{"compound": "Gd5O12Y3 (111)", "space_group": "C2/c, monoclinic", "system": "slab: large", "method": "the study of adsorption in HSE06+D4 (starting from r2SCAN's structures)", "OH adsorption energy (HSE06+D4) [eV]": 0.81}